Simulation summary

3R-molybdenum sulfide selenide, Mo-site vacancy
functional: r²SCAN+rVV10 with HSE06 band edges
remark: further charges may be stable
E_ZPL (hole capture, initial charge -2): 0.76 eV
lattice reorganization energy λ (h⁺ capture, initial q = -2): 0.06 eV
luminescence band maximum for radiative capture of a hole by the defect with charge -2: 0.70 eV
emission FWHM at 300 K for hole capture in charge state -2: 0.13 eV

zeta-niobium(V) oxide, O-site vacancy, Wyckoff position 8f (0.11, 0.45, 0.97)
functional: r²SCAN with HSE06 band edges
remark: further charges may be stable
E_ZPL (hole capture, initial charge +1): 3.44 eV
lattice reorganization energy λ (h⁺ capture, initial q = +1): 0.88 eV
mean phonon energy ħω for hole capture at q = +1: 77 meV
Huang–Rhys factor (lower bound) for hole capture in the +1 charge state: 11.4
classical hole capture barrier from the configuration coordinate diagram (initial charge +1): 1.87 eV
luminescence band maximum for radiative capture of a hole by the defect with charge +1: 2.56 eV

Mg3HgS4 in P-43m, Cr-for-Mg substitution
functional: r²SCAN with HSE06 band edges
remark: further charges may be stable
E_ZPL (hole capture, initial charge 0): 1.61 eV
lattice reorganization energy λ (h⁺ capture, initial q = 0): 0.53 eV
mean phonon energy ħω for hole capture at q = 0: 31 meV
Huang–Rhys factor (lower bound) for hole capture in the 0 charge state: 16.8
classical hole capture barrier from the configuration coordinate diagram (initial charge 0): 0.56 eV
luminescence band maximum for radiative capture of a hole by the defect with charge 0: 1.08 eV

Hg3CdS4 in I-42m, Cd-site vacancy
functional: r²SCAN+rVV10 with HSE06 band edges
remark: further charges may be stable
E_ZPL (hole capture, initial charge +3): 0.52 eV
lattice reorganization energy λ (h⁺ capture, initial q = +3): 0.97 eV